DFT results

orthorhombic Mg2GaSbN4 (space group Pmn21, No. 31) / r²SCAN / shear modulus: 75 GPa / Young's modulus: 191 GPa
rhombohedral Zn2Fe3GaO8 (space group R-3m, No. 166) / r²SCAN+U / shear modulus: 78 GPa / Young's modulus: 206 GPa
Sc5S6 (space group C2/m) / r²SCAN / shear modulus: 60 GPa / Young's modulus: 146 GPa
Ag2CdSnSe3S (space group Pc) / r²SCAN+rVV10 / shear modulus: 11 GPa / Young's modulus: 31 GPa
Li2Cd5O5 (space group C2/m) / r²SCAN / shear modulus: 38 GPa / Young's modulus: 101 GPa
triclinic KGdMo2O8 / r²SCAN+U / shear modulus: 28 GPa / Young's modulus: 70 GPa
orthorhombic Ba4Ag3In (space group Pmm2, No. 25) / r²SCAN / shear modulus: 10 GPa / Young's modulus: 25 GPa
hexagonal Pd2Ge (space group P-62m, No. 189) / PBEsol / shear modulus: 44 GPa / Young's modulus: 121 GPa
tetragonal Li2SrBi2 (space group P4/nmm, No. 129) / r²SCAN / shear modulus: 17 GPa / Young's modulus: 44 GPa
delafossite CuFeO2 / r²SCAN+U / shear modulus: 53 GPa / Young's modulus: 142 GPa
hexagonal YHg3 (space group P63/mmc, No. 194) / r²SCAN / shear modulus: 18 GPa / Young's modulus: 50 GPa
Th2TlH4 (space group I4/mcm) / r²SCAN+rVV10 / shear modulus: 62 GPa / Young's modulus: 155 GPa
tetragonal CaBeSn2As4 (space group I-4, No. 82) / r²SCAN+rVV10 / shear modulus: 15 GPa / Young's modulus: 40 GPa
HfMn6Sn6 (space group P6/mmm) / r²SCAN / shear modulus: 52 GPa / Young's modulus: 123 GPa
tetragonal Nb2Sn (space group I4/mmm, No. 139) / r²SCAN / shear modulus: 85 GPa / Young's modulus: 216 GPa
NaScGe2O6 pyroxene / r²SCAN / shear modulus: 49 GPa / Young's modulus: 122 GPa
orthorhombic ScNb3C4 (space group Cmmm, No. 65) / r²SCAN / shear modulus: 205 GPa / Young's modulus: 492 GPa
orthorhombic Ni8Ge2B3 (space group Pmmn, No. 59) / r²SCAN+rVV10 / shear modulus: 94 GPa / Young's modulus: 249 GPa
rhombohedral Mg2NCl (space group R-3m, No. 166) / r²SCAN / shear modulus: 55 GPa / Young's modulus: 136 GPa
monoclinic IrGeAs (space group P21/c, No. 14) / r²SCAN / shear modulus: 113 GPa / Young's modulus: 276 GPa
AsSe2 (space group C2) / r²SCAN / shear modulus: 6 GPa / Young's modulus: 16 GPa
rhombohedral Zr3TaC4 (space group R-3m, No. 166) / r²SCAN / shear modulus: 194 GPa / Young's modulus: 464 GPa
tetragonal Y2Tl3 (space group P4/m, No. 83) / r²SCAN / shear modulus: 30 GPa / Young's modulus: 76 GPa
Rb3AlO3 (space group C2/m) / r²SCAN / shear modulus: 14 GPa / Young's modulus: 37 GPa
monoclinic Mn5Fe5Ga2 (space group C2/m, No. 12) / r²SCAN / shear modulus: 55 GPa / Young's modulus: 144 GPa
La2WN3 (space group C2/c) / r²SCAN / shear modulus: 74 GPa / Young's modulus: 191 GPa
hexagonal Ba3Zn2Ga4 (space group P-6m2, No. 187) / r²SCAN+rVV10 / shear modulus: 19 GPa / Young's modulus: 50 GPa
rhombohedral MnCo2Al4 (space group R-3m, No. 166) / r²SCAN / shear modulus: 91 GPa / Young's modulus: 226 GPa
tetragonal BaZnPF (space group P4/nmm, No. 129) / r²SCAN+rVV10 / shear modulus: 36 GPa / Young's modulus: 91 GPa
tetragonal Sc3TiPd4 (space group P4/mmm, No. 123) / r²SCAN / shear modulus: 38 GPa / Young's modulus: 103 GPa
hexagonal Pa2ZnAl3 (space group P63/mmc, No. 194) / r²SCAN / shear modulus: 72 GPa / Young's modulus: 173 GPa
cubic MgBe3Te4 (space group P-43m, No. 215) / r²SCAN / shear modulus: 29 GPa / Young's modulus: 73 GPa